We ran r²SCAN on La₃Pd₂₀Si₆ (space group Fm3̄m) and found that its real dielectric function ε_1(633 nm) is -1.6 and its absorptive part ε_2 of the complex permittivity for 633 nm light is 17. When Sr2LaGaO (space group P4/mmm) is calculated with r2SCAN+rVV10, the real dielectric function ε_1(633 nm) is -0.12 and the absorptive part ε_2 of the complex permittivity for 633 nm light is 16.